## CaAl$_{2}$SiSn [P3m1, #156], at the lattice parameters of SrAl$_{2}$SiSn
DFT-r2SCAN results
average distance from each atom to its closest neighbor: 2.738 Å
Ca-site bond length averaged over the 6 nearest neighbours: 3.242 Å

## FeRu3Ga12 [Amm2]
DFT-PBEsol results
B$_{0}$: 121 GPa